Relaxed structures from a DFT study of Al(C2H5)3 adsorbed on Al-terminated Al3Ta(110) precovered with 17.9 Ta per nm²

They can include metastable forms and reference structures, such as a clean host or a free molecule. Learned potentials proposed many of the starting structures, and made any amorphous part.

A slab (Al67C6H15Ta43), relaxed in rev-vdW-DF2 with the first 48 atoms held:
131
Lattice="10.8783 0 0 -2.7196 12.8247 0 0 0 27.5" pbc="T T F"
Al 1.36 2.138 6
Al 4.079 2.138 6
Al 6.799 2.138 6
Al 9.518 2.138 6
Al -1.36 6.412 6
Al 1.36 6.412 6
Al 4.079 6.412 6
Al 6.799 6.412 6
Al -1.36 10.687 6
Al 1.36 10.687 6
Al 4.079 10.687 6
Al 6.799 10.687 6
Al 0 0 7.36
Ta 2.72 0 7.36
Al 5.439 0 7.36
Ta 8.159 0 7.36
Ta 0 4.275 7.36
Al 2.72 4.275 7.36
Ta 5.439 4.275 7.36
Al 8.159 4.275 7.36
Al 0 8.55 7.36
Ta 2.72 8.55 7.36
Al 5.439 8.55 7.36
Ta 8.159 8.55 7.36
Al 1.36 2.138 8.72
Al 4.079 2.138 8.72
Al 6.799 2.138 8.72
Al 9.518 2.138 8.72
Al -1.36 6.412 8.72
Al 1.36 6.412 8.72
Al 4.079 6.412 8.72
Al 6.799 6.412 8.72
Al -1.36 10.687 8.72
Al 1.36 10.687 8.72
Al 4.079 10.687 8.72
Al 6.799 10.687 8.72
Ta 0 0 10.079
Al 2.72 0 10.079
Ta 5.439 0 10.079
Al 8.159 0 10.079
Al 0 4.275 10.079
Ta 2.72 4.275 10.079
Al 5.439 4.275 10.079
Ta 8.159 4.275 10.079
Ta 0 8.55 10.079
Al 2.72 8.55 10.079
Ta 5.439 8.55 10.079
Al 8.159 8.55 10.079
Al 1.358 6.42 11.415
Al 4.078 6.41 11.429
Al 9.517 6.412 11.438
Al -1.361 10.686 11.44
Al 4.083 10.692 11.446
Al 1.361 2.13 11.533
Al 4.066 2.127 11.465
Al 6.797 2.138 11.463
Al 9.529 2.144 11.456
Al 6.795 6.404 11.455
Al 1.358 10.69 11.454
Al 6.805 10.691 11.452
Al 0.013 0.023 12.786
Ta 8.173 0.01 12.822
Al 2.706 4.245 12.761
Ta 0.007 4.313 12.778
Ta 5.42 4.265 12.815
Al 8.159 4.262 12.806
Ta 8.149 8.539 12.789
Al -0.004 8.563 12.757
Ta 2.727 8.554 12.774
Al 5.441 8.56 12.774
Ta -0.003 12.787 12.817
Al 2.715 12.822 12.784
Al 1.363 6.476 14.116
Al 4.114 6.452 14.148
Al 4.006 2.119 14.214
Al 6.793 2.148 14.244
Al 9.609 2.162 14.194
Al 6.794 6.405 14.229
Al 9.449 6.452 14.161
Al -1.375 10.641 14.19
Al 1.389 10.642 14.224
Al 4.089 10.675 14.205
Al 6.762 10.657 14.215
Al 1.351 2.174 15.135
Ta 2.731 4.476 15.441
Ta 8.126 4.249 15.542
Ta -0.035 8.498 15.463
Ta 5.409 8.53 15.478
Ta 8.145 12.705 15.483
Ta 2.768 12.815 15.499
Ta -0.037 4.538 15.588
Ta 8.162 0.083 15.705
Ta 5.469 4.287 15.722
Ta 2.714 8.493 15.659
Ta 8.094 8.584 15.698
Ta 0.032 12.657 15.692
Ta 9.888 2.148 16.925
Ta 3.64 2.335 16.928
Ta 4.046 6.348 17.05
Ta 4.087 10.67 17.022
Ta 6.832 6.334 17.075
Ta 9.485 6.514 17.075
Ta -1.33 10.522 17.085
Ta 1.349 10.519 17.142
Ta 6.792 10.747 17.14
Ta 6.621 1.97 17.154
Ta 1.345 6.582 17.158
Ta 1.267 3.615 17.739
Ta 1.399 0.898 17.762
Al 4.795 0.176 18.171
H 7.524 1.579 19.048
C 5.349 10.516 19
H 7.575 11.062 19.025
C 6.456 1.282 19.346
H 5.244 9.469 19.326
H 1.444 10.441 19.295
H 4.439 11.067 19.339
C 6.57 11.173 19.622
C 1.527 11.546 19.56
H -0.617 11.981 19.691
H 6.459 12.261 19.736
H 5.788 3.305 19.85
H 6.664 0.331 19.868
H 2.392 11.512 20.249
C 5.895 2.318 20.327
C 0.266 11.895 20.364
H 6.877 10.721 20.578
H 4.886 2.027 20.662
H 3.098 0.033 20.886
H 0.007 11.125 21.111
H 6.534 2.437 21.219

A slab (Al67C6H15Ta43), relaxed in rev-vdW-DF2 with the first 48 atoms held:
131
Lattice="10.8783 0 0 -2.7196 12.8247 0 0 0 27.5" pbc="T T F"
Al 1.36 2.138 6
Al 4.079 2.138 6
Al 6.799 2.138 6
Al 9.518 2.138 6
Al -1.36 6.412 6
Al 1.36 6.412 6
Al 4.079 6.412 6
Al 6.799 6.412 6
Al -1.36 10.687 6
Al 1.36 10.687 6
Al 4.079 10.687 6
Al 6.799 10.687 6
Al 0 0 7.36
Ta 2.72 0 7.36
Al 5.439 0 7.36
Ta 8.159 0 7.36
Ta 0 4.275 7.36
Al 2.72 4.275 7.36
Ta 5.439 4.275 7.36
Al 8.159 4.275 7.36
Al 0 8.55 7.36
Ta 2.72 8.55 7.36
Al 5.439 8.55 7.36
Ta 8.159 8.55 7.36
Al 1.36 2.138 8.72
Al 4.079 2.138 8.72
Al 6.799 2.138 8.72
Al 9.518 2.138 8.72
Al -1.36 6.412 8.72
Al 1.36 6.412 8.72
Al 4.079 6.412 8.72
Al 6.799 6.412 8.72
Al -1.36 10.687 8.72
Al 1.36 10.687 8.72
Al 4.079 10.687 8.72
Al 6.799 10.687 8.72
Ta 0 0 10.079
Al 2.72 0 10.079
Ta 5.439 0 10.079
Al 8.159 0 10.079
Al 0 4.275 10.079
Ta 2.72 4.275 10.079
Al 5.439 4.275 10.079
Ta 8.159 4.275 10.079
Ta 0 8.55 10.079
Al 2.72 8.55 10.079
Ta 5.439 8.55 10.079
Al 8.159 8.55 10.079
Al 1.36 6.42 11.41
Al 4.075 6.406 11.434
Al 6.795 6.402 11.448
Al 9.517 6.414 11.428
Al -1.359 10.689 11.447
Al 6.804 10.691 11.441
Al 1.355 2.125 11.527
Al 4.067 2.121 11.474
Al 6.797 2.134 11.457
Al 9.528 2.139 11.457
Al 1.357 10.696 11.455
Al 4.083 10.694 11.451
Al 0.012 0.011 12.803
Al 5.43 0 12.815
Ta 8.172 0.008 12.812
Al 2.702 4.22 12.764
Ta -0.001 4.314 12.757
Ta 5.419 4.259 12.816
Al 8.158 4.257 12.784
Ta 8.152 8.536 12.776
Al -0.002 8.566 12.76
Ta 2.727 8.561 12.773
Al 5.438 8.554 12.771
Ta -0.009 12.794 12.838
Al 1.408 6.471 14.104
Al 9.484 6.45 14.138
Al 6.811 2.132 14.219
Al 9.623 2.144 14.189
Al 6.806 6.392 14.206
Al 4.133 6.453 14.155
Al -1.342 10.642 14.211
Al 1.407 10.659 14.216
Al 4.107 10.685 14.221
Al 6.792 10.66 14.18
Al 3.999 2.095 14.26
Al 1.375 2.138 15.161
Ta 2.78 4.452 15.431
Ta 8.144 4.268 15.513
Ta 0.002 4.523 15.537
Ta 0.015 8.479 15.471
Ta 5.495 8.517 15.475
Ta 8.155 12.673 15.523
Ta 2.807 12.82 15.541
Ta 8.174 0.074 15.716
Ta 5.474 4.223 15.698
Ta 2.78 8.508 15.66
Ta 8.175 8.544 15.662
Ta 0.068 12.639 15.76
Ta 9.831 2.24 16.926
Ta 6.868 2.192 17.042
Ta 4.068 6.309 17.047
Ta 6.807 6.427 17.038
Ta 6.788 10.601 17.018
Ta 3.661 2.287 17.051
Ta 9.505 6.407 17.072
Ta 1.363 6.592 17.127
Ta -1.291 10.544 17.149
Ta 1.386 10.451 17.105
Ta 4.158 10.722 17.055
Ta 1.308 3.686 17.709
Ta 1.33 0.99 17.825
Al 1.065 12.796 18.504
H 5.121 2.566 18.58
H 4.001 11.915 18.945
H 6.065 1.09 18.973
C 5.044 1.546 19.114
H 1.645 10.045 19.238
H -2.14 11.137 19.237
H 3.95 10.121 19.311
C 1.978 11.11 19.433
C 3.503 11.117 19.566
C -0.737 12.736 19.838
H 1.168 0.686 19.986
H -0.596 10.537 19.97
C -1.349 11.341 20.016
H 1.507 11.272 20.42
C 4.876 1.945 20.592
H 3.874 11.325 20.583
H 2.62 0.152 20.709
H 3.877 2.375 20.758
H 5.619 2.693 20.911
H -1.902 11.21 20.962
H 4.986 1.068 21.252

A slab (Al67C6H15Ta43), relaxed in rev-vdW-DF2 with the first 48 atoms held:
131
Lattice="10.8783 0 0 -2.7196 12.8247 0 0 0 27.5" pbc="T T F"
Al 1.36 2.138 6
Al 4.079 2.138 6
Al 6.799 2.138 6
Al 9.518 2.138 6
Al -1.36 6.412 6
Al 1.36 6.412 6
Al 4.079 6.412 6
Al 6.799 6.412 6
Al -1.36 10.687 6
Al 1.36 10.687 6
Al 4.079 10.687 6
Al 6.799 10.687 6
Al 0 0 7.36
Ta 2.72 0 7.36
Al 5.439 0 7.36
Ta 8.159 0 7.36
Ta 0 4.275 7.36
Al 2.72 4.275 7.36
Ta 5.439 4.275 7.36
Al 8.159 4.275 7.36
Al 0 8.55 7.36
Ta 2.72 8.55 7.36
Al 5.439 8.55 7.36
Ta 8.159 8.55 7.36
Al 1.36 2.138 8.72
Al 4.079 2.138 8.72
Al 6.799 2.138 8.72
Al 9.518 2.138 8.72
Al -1.36 6.412 8.72
Al 1.36 6.412 8.72
Al 4.079 6.412 8.72
Al 6.799 6.412 8.72
Al -1.36 10.687 8.72
Al 1.36 10.687 8.72
Al 4.079 10.687 8.72
Al 6.799 10.687 8.72
Ta 0 0 10.079
Al 2.72 0 10.079
Ta 5.439 0 10.079
Al 8.159 0 10.079
Al 0 4.275 10.079
Ta 2.72 4.275 10.079
Al 5.439 4.275 10.079
Ta 8.159 4.275 10.079
Ta 0 8.55 10.079
Al 2.72 8.55 10.079
Ta 5.439 8.55 10.079
Al 8.159 8.55 10.079
Al -1.356 6.407 11.447
Al 1.362 6.415 11.447
Al 4.076 6.406 11.442
Al 6.799 6.404 11.448
Al -1.36 10.68 11.416
Al 1.359 10.688 11.436
Al 4.082 10.697 11.448
Al 6.801 10.69 11.429
Al 1.366 2.149 11.532
Al 4.067 2.133 11.466
Al 6.8 2.138 11.454
Al 9.532 2.151 11.46
Al 0.016 0.038 12.757
Al 5.435 0.016 12.795
Ta 8.177 0.01 12.805
Ta 0.018 4.313 12.826
Al 2.718 4.262 12.825
Ta 5.432 4.266 12.813
Al 8.171 4.265 12.789
Al 0.002 8.542 12.765
Al 5.439 8.543 12.77
Ta 8.151 8.535 12.765
Ta 2.724 8.564 12.783
Ta -0.006 12.786 12.778
Al -1.415 10.624 14.124
Al 6.737 10.641 14.147
Al 3.968 2.125 14.232
Al 6.78 2.131 14.211
Al 9.583 2.169 14.203
Al 6.775 6.413 14.219
Al 9.473 6.438 14.193
Al 1.371 6.481 14.216
Al 4.089 6.451 14.181
Al 1.38 10.657 14.161
Al 4.061 10.722 14.209
Al 1.322 2.129 15.185
Ta 8.053 12.664 15.421
Ta 5.44 0.03 15.518
Ta 8.098 4.24 15.503
Ta -0.035 8.577 15.484
Ta 5.391 8.589 15.476
Ta 2.736 4.426 15.594
Ta -0.037 12.566 15.578
Ta 8.104 0.034 15.71
Ta 5.436 4.252 15.694
Ta -0.019 4.489 15.685
Ta 2.701 8.602 15.676
Ta 8.095 8.582 15.651
Ta 9.802 2.034 16.949
Ta 3.624 2.027 17.011
Ta 6.826 2.163 17.03
Ta -1.354 6.62 17.035
Ta 4.145 6.584 17.033
Ta 6.91 6.298 17.054
Ta -1.378 10.482 17.141
Ta 1.368 10.697 17.082
Ta 4.053 10.718 17.054
Ta 6.826 10.764 17.059
Ta 1.391 6.528 17.184
Ta 1.269 0.578 17.706
Ta 1.286 3.277 17.841
Al 3.739 4.321 18.463
H 5.03 1.713 18.57
H 5.972 3.156 19.017
H 6.669 5.136 18.977
C 4.936 2.723 19.117
H 4.378 7.083 19.169
H 6.679 6.926 19.338
H 0.392 5.957 19.392
C 4.664 6.014 19.395
H 2.088 6.614 19.395
C 6.184 5.952 19.582
C 1.931 4.443 19.807
C 1.391 5.875 19.882
H 1.075 3.725 19.986
H 4.154 5.883 20.366
C 4.711 2.311 20.583
H 6.508 5.732 20.613
H 3.694 1.911 20.714
H 2.561 4.215 20.685
H 5.421 1.534 20.911
H 1.247 6.278 20.899
H 4.831 3.174 21.259

A slab (Al67C6H15Ta43), relaxed in rev-vdW-DF2 with the first 48 atoms held:
131
Lattice="10.8783 0 0 -2.7196 12.8247 0 0 0 27.5" pbc="T T F"
Al 1.36 2.138 6
Al 4.079 2.138 6
Al 6.799 2.138 6
Al 9.518 2.138 6
Al -1.36 6.412 6
Al 1.36 6.412 6
Al 4.079 6.412 6
Al 6.799 6.412 6
Al -1.36 10.687 6
Al 1.36 10.687 6
Al 4.079 10.687 6
Al 6.799 10.687 6
Al 0 0 7.36
Ta 2.72 0 7.36
Al 5.439 0 7.36
Ta 8.159 0 7.36
Ta 0 4.275 7.36
Al 2.72 4.275 7.36
Ta 5.439 4.275 7.36
Al 8.159 4.275 7.36
Al 0 8.55 7.36
Ta 2.72 8.55 7.36
Al 5.439 8.55 7.36
Ta 8.159 8.55 7.36
Al 1.36 2.138 8.72
Al 4.079 2.138 8.72
Al 6.799 2.138 8.72
Al 9.518 2.138 8.72
Al -1.36 6.412 8.72
Al 1.36 6.412 8.72
Al 4.079 6.412 8.72
Al 6.799 6.412 8.72
Al -1.36 10.687 8.72
Al 1.36 10.687 8.72
Al 4.079 10.687 8.72
Al 6.799 10.687 8.72
Ta 0 0 10.079
Al 2.72 0 10.079
Ta 5.439 0 10.079
Al 8.159 0 10.079
Al 0 4.275 10.079
Ta 2.72 4.275 10.079
Al 5.439 4.275 10.079
Ta 8.159 4.275 10.079
Ta 0 8.55 10.079
Al 2.72 8.55 10.079
Ta 5.439 8.55 10.079
Al 8.159 8.55 10.079
Al 1.359 6.41 11.446
Al 4.076 6.409 11.438
Al -1.362 10.68 11.41
Al 1.36 10.684 11.424
Al 4.083 10.696 11.446
Al 6.803 10.695 11.437
Al 1.364 2.15 11.526
Al 4.07 2.136 11.454
Al 6.802 2.139 11.456
Al 9.531 2.153 11.476
Al -1.357 6.402 11.458
Al 6.796 6.404 11.452
Al 5.438 0.011 12.777
Ta 8.179 0.018 12.825
Al 0.017 0.059 12.773
Ta 0.011 4.304 12.842
Al 2.709 4.266 12.799
Ta 5.428 4.27 12.805
Al 8.168 4.273 12.825
Al 0.001 8.534 12.76
Ta 8.152 8.538 12.777
Ta 2.726 8.561 12.772
Al 5.44 8.55 12.768
Ta -0.001 12.786 12.751
Al -1.41 10.631 14.104
Al 1.391 10.646 14.131
Al 3.975 2.134 14.182
Al 6.778 2.14 14.212
Al 4.085 6.445 14.172
Al 6.776 6.413 14.225
Al 9.466 6.439 14.223
Al 1.339 6.463 14.211
Al 4.078 10.711 14.203
Al 6.743 10.654 14.16
Al 9.595 2.174 14.269
Al 1.338 2.142 15.151
Ta 2.716 4.437 15.514
Ta -0.023 8.621 15.473
Ta 5.385 8.585 15.468
Ta -0.005 12.583 15.526
Ta 8.097 12.649 15.451
Ta 2.731 12.808 15.492
Ta 8.066 4.259 15.568
Ta 8.122 0.097 15.731
Ta 5.421 4.236 15.696
Ta 2.698 8.569 15.655
Ta 8.1 8.606 15.664
Ta -0.068 4.472 15.767
Ta 3.781 2.044 16.915
Ta 6.628 2.053 17.037
Ta 4.092 6.516 17.013
Ta 4.08 10.653 17.035
Ta 6.799 10.784 17.045
Ta 9.951 2.009 17.101
Ta 6.739 6.38 17.057
Ta -1.385 6.651 17.104
Ta -1.355 10.514 17.136
Ta 1.365 10.699 17.073
Ta 1.316 6.551 17.16
Ta 1.444 0.587 17.712
Ta 1.43 3.297 17.814
Al 9.876 4.324 18.52
H 6.931 5.21 18.944
H 6.832 3.151 18.982
H 7.146 1.347 19.135
H 9.447 1.561 19.179
H 2.243 6.053 19.182
H 9.294 7.038 19.248
C 8.961 2.569 19.348
H 6.993 6.99 19.352
C 7.452 2.367 19.497
C 8.955 5.979 19.467
C 7.428 5.987 19.59
C 0.863 4.445 19.81
H 0.648 6.646 19.826
H 1.716 3.713 19.948
C 1.422 5.866 19.939
H 9.401 2.802 20.338
H 7.087 2.394 20.536
H 9.422 5.84 20.46
H 7.051 5.753 20.599
H 0.26 4.203 20.706
H 1.936 6.07 20.894

A slab (Al67C6H15Ta43), relaxed in rev-vdW-DF2 with the first 48 atoms held:
131
Lattice="10.8783 0 0 -2.7196 12.8247 0 0 0 27.5" pbc="T T F"
Al 1.36 2.138 6
Al 4.079 2.138 6
Al 6.799 2.138 6
Al 9.518 2.138 6
Al -1.36 6.412 6
Al 1.36 6.412 6
Al 4.079 6.412 6
Al 6.799 6.412 6
Al -1.36 10.687 6
Al 1.36 10.687 6
Al 4.079 10.687 6
Al 6.799 10.687 6
Al 0 0 7.36
Ta 2.72 0 7.36
Al 5.439 0 7.36
Ta 8.159 0 7.36
Ta 0 4.275 7.36
Al 2.72 4.275 7.36
Ta 5.439 4.275 7.36
Al 8.159 4.275 7.36
Al 0 8.55 7.36
Ta 2.72 8.55 7.36
Al 5.439 8.55 7.36
Ta 8.159 8.55 7.36
Al 1.36 2.138 8.72
Al 4.079 2.138 8.72
Al 6.799 2.138 8.72
Al 9.518 2.138 8.72
Al -1.36 6.412 8.72
Al 1.36 6.412 8.72
Al 4.079 6.412 8.72
Al 6.799 6.412 8.72
Al -1.36 10.687 8.72
Al 1.36 10.687 8.72
Al 4.079 10.687 8.72
Al 6.799 10.687 8.72
Ta 0 0 10.079
Al 2.72 0 10.079
Ta 5.439 0 10.079
Al 8.159 0 10.079
Al 0 4.275 10.079
Ta 2.72 4.275 10.079
Al 5.439 4.275 10.079
Ta 8.159 4.275 10.079
Ta 0 8.55 10.079
Al 2.72 8.55 10.079
Ta 5.439 8.55 10.079
Al 8.159 8.55 10.079
Al 1.359 6.409 11.45
Al 4.073 6.407 11.449
Al -1.361 10.674 11.411
Al 1.36 10.683 11.427
Al 4.081 10.697 11.443
Al 6.801 10.693 11.427
Al 4.069 2.136 11.456
Al 6.802 2.144 11.461
Al 1.364 2.154 11.529
Al 9.531 2.158 11.477
Al -1.358 6.401 11.462
Al 6.794 6.403 11.451
Al 0.017 0.053 12.749
Ta -0.001 12.782 12.749
Al 5.438 0.022 12.785
Ta 8.176 0.018 12.806
Al 2.705 4.261 12.802
Ta 5.424 4.267 12.819
Al 8.166 4.282 12.825
Al -0.003 8.523 12.767
Al 5.435 8.542 12.768
Ta 8.148 8.536 12.767
Ta 2.724 8.562 12.773
Ta 0.009 4.311 12.86
Al -1.389 10.619 14.108
Al 1.389 10.647 14.138
Al 6.747 10.653 14.139
Al 3.973 2.131 14.191
Al 6.785 2.152 14.23
Al 4.096 6.439 14.204
Al 6.778 6.419 14.223
Al 9.475 6.443 14.248
Al 1.36 6.458 14.218
Al 4.079 10.712 14.195
Al 9.596 2.185 14.269
Al 1.325 2.15 15.215
Ta 8.112 12.644 15.4
Ta 5.461 0.003 15.518
Ta 2.735 4.41 15.522
Ta 0.009 8.585 15.49
Ta 5.392 8.601 15.472
Ta 0.011 12.604 15.52
Ta 8.082 4.303 15.56
Ta 2.725 8.595 15.642
Ta 8.097 8.608 15.641
Ta 8.123 0.046 15.684
Ta 5.429 4.226 15.724
Ta -0.054 4.498 15.799
Ta 3.79 2.041 16.93
Ta 9.925 1.918 17.037
Ta 6.736 2.075 17.045
Ta 3.982 6.46 17.025
Ta 6.714 6.495 17.042
Ta 4.075 10.679 17.047
Ta 6.812 10.832 17.044
Ta 1.269 6.621 17.124
Ta -1.372 10.524 17.094
Ta 1.349 10.683 17.064
Ta 9.36 6.717 17.261
Ta 1.432 0.58 17.695
Ta 1.403 3.283 17.873
Al 9.797 4.265 18.367
H 8.406 1.782 18.513
H 7.508 3.333 18.867
C 8.483 2.809 19.07
C 7.807 6.795 19.09
H -0.835 7.383 19.075
H 6.928 7.487 19.163
H 2.735 3.991 19.407
C 9.023 7.54 19.628
H 8.884 8.633 19.618
H 7.57 5.912 19.704
C 0.521 4.042 19.929
H 2.084 5.592 19.853
C 1.97 4.515 20.072
H -0.118 4.799 20.424
C 8.537 2.366 20.542
H 0.361 3.099 20.47
H 9.311 7.216 20.64
H 9.452 1.788 20.737
H 7.68 1.728 20.813
H 2.381 4.309 21.074
H 8.534 3.236 21.216
